First-principles data

La8P4Se2S [C2/m]
functional: r2SCAN
shortest distance from La to its first shell of neighbours: 2.937 Å
longest distance from La to its first shell of neighbours: 3.046 Å